Simulation summary

Q: What does r2SCAN give for interstitial C near the interface of SiO2 on 4H-SiC(1-100) (1.0 Å into the amorphous SiO2 from interface 2, bonded to 1 C + 1 O at charge +2, bonded to 1 C + 1 O + 1 Si at charge -2) (remark: one site in one model; one charge is only metastable; includes a wider rearrangement of the stack; the defect moves or rebonds away from this site; not converged with the cell's size; the same calculation in HSE06 missed its lab check)?
A: The E(+2/0) − E_V in terms of the 4H-SiC valence band edge is -0.15 eV, the E(+1/0) − E_V in terms of the 4H-SiC valence band edge is -0.31 eV and the E(0/-1) − E_V in terms of the 4H-SiC valence band edge is 3.47 eV.